Computed values

formula & symmetry & case & theory & result \\
\hline
perovskite KMgF3 & Pm-3m & at 600 K & r²SCAN & wavenumber below which modes carry 50% of the heat in a polycrystal with 100 nm grains 165 cm⁻¹; wavenumber below which modes carry 90% of the heat in a polycrystal with 100 nm grains 347 cm⁻¹ \\
MgSb2Se4 & C2/m & at 300 K & r2SCAN+rVV10 & lattice thermal conductivity along the a axis 1.6 W/(m·K); κ_L,b 3.8 W/(m·K); c-axis phonon thermal conductivity k_ph 0.96 W/(m·K) \\